formula & space group & system & experiment & theory & remark & result \\
\hline
2H-tungsten ditelluride & - & Pt$_\text{W}$, substituted fraction x = 1/8 & - & r2SCAN+rVV10 & - & substitution energy E$_{sub}$ 1.22 eV \\
Ag$_2$HgGeTe$_3$S & P1, #1 & - & - & DFT (r2SCAN) & - & formation enthalpy -0.16 eV per atom \\
CoPt$_5$ & P4/mmm, #123 & - & - & SevenNet-0 (machine-learned potential) & - & lowest zone-centre optic mode frequency (negative when imaginary) 34.65 cm⁻¹ \\
tricalcium silicate & P6$_3$mc, #186 & Cl$_\text{O}$ (site 3 of 3), substituted fraction x = 1/20 & - & r2SCAN+D3(BJ) & - & total spin magnetic moment of the cell 1 Bohr magnetons; largest single-site spin moment (m$_{max}$) 0.072 Bohr magnetons \\
mitrofanovite Pt$_3$Te$_4$ & - & Rh$_\text{Pt}$ (next to 3 Pt and 3 Te), dopant: Rh, 16.7% & - & vdW-DF3-opt2 & - & DOS within ~0.4 eV of E$_F$ 0.400 states/eV per atom \\
Ti$_5$NbCN$_5$ & P3m1, #156 & neutral C$_\text{N}$ (site 1 of 5), relative to the pure elements, supercell of 48 atoms & - & DFT (r2SCAN) & - & formation energy 1.62 eV \\
Sc$_2$TiNbGe$_2$ & P$\bar{4}$m2, #115 & - & - & MS2 & - & DOS within ~0.4 eV of E$_F$ 0.711 states/eV per atom \\
CaPd$_4$Al$_6$ & P$\bar{6}$m2, #187 & Pt$_\text{Pd}$ (9-fold site), substituted fraction x = 1/12 & - & hybrid DFT (HSE06) & doubtful: it includes the strain energy of another functional's geometry & substitution energy E$_{sub}$ -0.79 eV \\
Sc4InC2S & P-6m2 & - & - & DFT-PBEsol & - & B$_0$ 104 GPa \\
(11$\bar{2}$0) RuNi$_2$Cu surface & R3m, #160 & slab thickness = 6.4 Å & - & DFT (r2SCAN) & - & electron work function 4.39 eV \\
Mg$_3$Cd$_2$ZnS$_6$ & P3m1, #156 & - & - & hybrid DFT (HSE06) & - & theoretical largest E$_g$ near the Fermi energy 2.817 eV; theoretical energy of the lowest unoccupied state relative to the highest occupied state 2.817 eV \\
Hf$_2$ZrC$_2$N & P3m1, #156 & B$_\text{C}$ (next to 6 Hf), dopant: B, 12.5% & - & DFT (r2SCAN) & - & cell length a 3.282 angstrom; c-axis lattice parameter 8.041 angstrom; average distance from the dopant site to its 6 nearest neighbors 2.325 angstrom; volume change per atom 0.920 % \\
Mg$_2$Au$_3$Ag$_4$ & C2/m, #12 & - & - & LDA (VWN) & - & DOS within ~0.4 eV of E$_F$ 0.259 states/eV per atom \\
VNi$_2$Al & P4/mmm, #123 & Cu$_\text{Ni}$, substituted fraction x = 1/16 & - & DFT (r2SCAN) & - & substitution energy E$_{sub}$ 0.75 eV \\
MgZnAg$_4$Si$_2$S$_8$ & Amm2, #38 & - & - & BLYP & doubtful: it includes the strain energy of another functional's geometry & formation enthalpy -0.67 eV per atom \\
NbNi2 & I4/mmm & (001) surface, 11.7 Å film & - & WC & - & theoretical energy gap 0.00 eV \\
Ca$_2$Zn$_4$Ga$_3$Si & P$\bar{4}$m2, #115 & Ag$_\text{Zn}$ (site 3 of 3), substituted fraction x = 1/12 & - & DFT (r2SCAN) & - & cell length a 4.151 angstrom; c-axis lattice parameter 10.84 angstrom; average distance from the dopant site to its 5 nearest neighbors 2.590 angstrom; volume change per atom 0.753 % \\
Li4BaBi2 & R-3m & (10-11) surface, 12.4 Å film & - & SCAN+rVV10 & - & electron affinity (EA) 2.31 eV \\
Mg$_5$Sc$_3$ & Cmmm, #65 & neutral V$_\text{Sc}$ (14-fold site), 32-atom supercell & - & DFT (r2SCAN) & - & DOS within ~0.4 eV of E$_F$ 0.824 states/eV per atom \\
(110) Ag$_2$PdO$_2$ surface & C2/m, #12 & slab thickness = 8.5 Å & - & hybrid DFT (HSE06) & - & surface formation energy 1.26 J/m^2 \\
LaZrAs & P4/nmm & (001) surface, 8.2 Å film & - & DFT (r2SCAN) & - & surface formation energy 0.67 J/m^2 \\
(001) SrBiAs surface & Cmcm, #63 & slab thickness = 6.5 Å & - & DFT-PBEsol & - & electron work function 3.68 eV \\
Ta$_2$Mo$_3$S$_5$Se$_5$ & P1, #1 & Bi$_\text{Mo}$ (next to 4 S and 2 Se), substituted fraction x = 1/6 & - & rVV10 & - & substitution energy E$_{sub}$ 4.15 eV \\
(0001) plutonium trichloride surface & P6$_3$/m, #176 & slab thickness = 6.2 Å & - & LDA+U+SOC & - & ionisation energy 6.06 eV \\
Zr2TiO6 & P42/mnm & (101) surface, 8.5 Å film & - & HISS & - & theoretical energy gap 6.36 eV \\
Sc2MnPd9 & P4/mmm & - & - & r2SCAN+rVV10 & - & DOS within ~0.4 eV of E$_F$ 0.706 states/eV per atom; spin polarization near E$_F$ -2.17 %; largest single-site spin moment (m$_{max}$) 4.271 Bohr magnetons \\
HgZnS$_2$ & Pmn2$_1$, #31 & - & - & DFT-PBEsol & - & cell volume per atom 22.0 Å³/atom \\
Ta$_4$Nb$_3$N$_7$ & P$\bar{6}$m2, #187 & C$_\text{N}$ (site 4 of 4), dopant: C, 14.3% & - & DFT-PBEsol & - & theoretical energy of the lowest unoccupied state relative to the highest occupied state 0.000 eV \\
In$_2$TeSe & P$\bar{3}$m1, #164 & - & - & rev-vdW-DF2 & - & formation enthalpy -0.37 eV per atom \\
LaY$_3$Sn$_4$ & Cm, #8 & - & - & r2SCAN+SOC & - & DOS within ~0.4 eV of E$_F$ 0.569 states/eV per atom; mixing energy relative to LaSn and YSn in the Cmcm structure 20.24 meV/atom \\
Cd$_3$ZnS$_3$Se & Pmm2, #25 & - & - & DFT-PBEsol & - & electron band mass 0.11 m_e \\
(001) Na$_4$SnSe$_4$ surface & P$\bar{4}$2$_1$c, #114 & slab thickness = 10.9 Å & bulk Na4SnSe4 (tetragonal): band gap 2.17 eV (single crystal) & HSEsol & - & theoretical energy gap 2.56 eV \\